Calculated properties

monoclinic Ca₂TlSbO₆ in P2₁/c, monoclinic / r2SCAN+rVV10 / atomic volume 12.9 Å3/atom
monoclinic IrP₂ in P2₁/c, monoclinic / DFT (r2SCAN) / magnetization M 0.00 μB per atom
orthorhombic Si₂SbAs₃ in Pbam, orthorhombic / r2SCAN+rVV10 / bulk modulus 27 GPa
trigonal In₂CsSb₂ in P3̄m1, trigonal / r2SCAN+rVV10 / ΔHf -0.37 eV per atom
cubic perovskite NbBaO₃ / r2SCAN+rVV10 / magnetization M 0.00 μB per atom
InSiPS in R3m / hybrid DFT (HSE06) / n-type Fermi surface complexity factor Nv*K* from HSE06 7.3 / minimum eigenvalue of the electron effective mass tensor at the HSE06 level 0.27 m_0 / maximum eigenvalue of the electron effective mass tensor at the HSE06 level 1.46 m_0 / smallest HSE06 direct gap between the first and second conduction bands near the band edge 0.73 eV / assured electron complexity factor (HSE06) 6.4 / assured m*_DOS,e (HSE06) 1.26 m_0
trigonal GaZn₂Ni₃ in P3̄m1, trigonal / DFT (r2SCAN) / ΔHf -0.30 eV per atom
monoclinic Ti₇Be₄PbBa₇O₂₆ in Cm, monoclinic / DFT (r2SCAN) / bulk modulus 119 GPa